DFT results

crystal & space group & case & method & remark & result & expt. \\
\hline
löllingite-type RuAs$_{2}$ & - & pressure: 16 GPa & GW (G0W0 from PBE) & - & theoretical band-gap energy 0.84 eV & RuAs2 (Pnnm) at ambient pressure: optical gap 0.8 eV (powder, 295 K, approximate, diffuse reflectance) \\
Mn$_{6}$RuPtN$_{2}$ (manganese ruthenium platinum nitride) & P4/mmm & ε$_{biax}$ = -1% in the (110) plane & DFT-PBE & doubtful & ε$_{zz}$ (z normal to the (110) plane) 0.903 % & - \\
Pb$_{3}$Si$_{2}$C$_{3}$ & P3m1 & - & r2SCAN+rVV10 & - & electronic DOS in a window of about ±0.2 eV centered on the Fermi energy 0.181 states/eV per atom & - \\
TiSnSSe3 & P3m1 & - & SevenNet-l3i5+D3(BJ) (machine-learned potential) & - & C$_{44}$ 9.52 GPa; isotropic Poisson ratio (VRH) 0.292 & - \\
Na$_{2}$CoRuO$_{4}$ (sodium cobalt ruthenium oxide) & C2/m & ε$_{biax}$ = +2.4% in the (100) plane & DFT-PBE & - & length of lattice vector a 10.77 Å; b 3.100 Å; cell length c 5.425 Å; density ρ 5.022 g cm⁻³; average nearest-neighbour interatomic distance 2.143 Å; shortest Co nearest-neighbour distance 2.109 Å & - \\
Fe$_{2}$IrNi$_{3}$B$_{6}$ (iron iridium nickel boride) & Amm2 & - & DFT-PBE & - & net magnetization 0.23 Bohr magnetons per atom & - \\
TiMoN$_{2}$ (titanium molybdenum nitride) & P$\bar{6}$m2 & lattice fixed to that of HfMoN$_{2}$ & WC & - & electronic DOS in a window of about ±0.2 eV centered on the Fermi energy 0.502 states/eV per atom; ⟨v$_{F}$⟩ 3.867 10⁵ m/s & - \\
BaN$_{2}$ (barium nitride) & C2/c & ε = -3.6% along [100], all other strain components zero & DFT-r2SCAN & - & average nearest-neighbour interatomic distance 1.691 Å; shortest Ba nearest-neighbour distance 2.635 Å; largest Ba–ligand distance in the first coordination shell 3.029 Å & - \\